Within a learned potential, on slabs that it relaxed and DFT didn't, hexagonal NbCo₆Sn₃ (P6₃/m, #176) is found to have a weighted surface energy ⟨γ⟩ from the Wulff construction (slabs optimised with an ML potential, not with DFT) of 1.37 J/m2, a fractional contribution of the dominant facet family to the Wulff surface area, using MLFF-relaxed rather than DFT-relaxed slabs of 55 %, a flatness of the Wulff construction from slabs optimized with a machine-learned interatomic potential and not with DFT of 1, an elongation of the Wulff polyhedron based on surface slabs relaxed by a machine-learned force field instead of DFT of 1.33 and a sphericity Ψ of the Wulff construction from slabs optimized with a machine-learned interatomic potential and not with DFT of 0.93.

Within HSE06, monoclinic Ba₂PaAs₃ (C2/m, #12) is found to have a theoretical direct band gap of 1.26 eV.

Within G0W0 with spin-orbit coupling, rhombohedral Mg₉Zn₂As₄Te₅ (R3̄m, #166) is found to have a theoretical band gap of 1.3 eV.

Within r2SCAN, tetragonal Ni₂CuH₃ (I4/mmm, #139) is found to have a cell volume per atom of 6 Å3/atom.

Within HSE06, monoclinic BiRuS (Pc, #7) is found to have a theoretical direct band gap of 1.29 eV and a bandgap calculated with spin–orbit coupling (SOC) of 0.89 eV.

a monoclinic Ir₆BeGa₄Al(102) slab (P2₁, #4) was studied in r2SCAN, where its E_vac − EF equals 4.9 eV.

Within r2SCAN, tetragonal ZnBeSi₂N₄ (I4̄, #82) is found to have a cell volume per atom of 9 Å3/atom.

Within r2SCAN, the (010) surface of Ag2CdSiTeSe3 (Cm) is found to have a surface energy σ of 0.4 J/m2.

Within PBEsol, tetragonal Zr₃Os₂Cd₂ (I4/mmm, #139) is found to have a cell volume per atom of 19 Å3/atom.

rhombohedral Ca₂Al₂Ge₂Te (R3̄m, #166) (start: HSE06) was studied in G0W0@HSE06, where its smallest direct quasiparticle gap from G0W0 on top of HSE06 equals 0.84 eV and its minimum direct gap minus fundamental gap (G0W0 on HSE06) equals 0.24 eV.

Within r2SCAN, tetragonal Ta₇Sb₂O (I4/mmm, #139) is found to have a formation energy of -0.4 eV/atom.

Within r2SCAN+U, rhombohedral LaBi₇Fe₆(BO₃)₁₄ (R3̄, #148) is found to have a formation energy of -2.2 eV/atom.